Calculated properties

β-ZrF4(100), top Zr atom (originally bonded to 6 F) carrying 4 CF3COO (the surface has 4 F fewer), 1.54 nm² cell by r²SCAN+rVV10 (remark: a state may be metastable) -> Bader charge on Zr 2.91 e, total net charge on the ligands (Bader) -2.75 e, distance the Zr atom is displaced outwards 0.19 angstrom, bond length from the Zr atom to its nearest bonded surface atom 2.11 angstrom, number of unbroken bonds between the Zr atom and the surface 5
reaction H2O* + Cl* → HCl* + OH* on Si/Ti-terminated C54-TiSi2(131) (axes a < b < c) by rev-vdW-DF2 (remark: this method missed its lab check; freeing the products takes more than this barrier; a reactant or product has no intact minimum) -> activation energy Ea (reference: reactants adsorbed separately) 1.31 eV
pristine Pt(111), C atom (in CO; bonded to O, and to 3 Pt of the surface) of the adsorbed product of the step Ru(dmbd)(CO)3 → Ru(dmbd)(CO)2* + CO* (dmbd = 2,3-dimethylbutadiene), at a coverage of 0.94/nm² by r²SCAN+rVV10 (remark: the program warned about the relaxation's electronic state; the product may have lower forms) -> bonded C–O distance 1.19 angstrom, minimum C–Pt bond distance to the substrate 2.07 angstrom, longest C–Pt bond length to the surface 2.09 angstrom, height relative to the topmost heavy atom of the surface before adsorption 1.4 angstrom
single F atom adsorbed on free-standing puckered GeS monolayer by DFT-HSE06 (remark: one charge is never the lowest in HSE06 (negative U); such values missed their lab check) -> trap level Et − Ev (+1/0) 1.34 eV, trap depth Ec − Et (+1/0) 1.12 eV, charge-state transition energy E(+1/0) on the absolute vacuum scale -4.25 eV, trap level Et − Ev (0/-1) 0.90 eV, trap depth Ec − Et (0/-1) 1.55 eV, charge-state transition energy E(0/-1) on the absolute vacuum scale -4.69 eV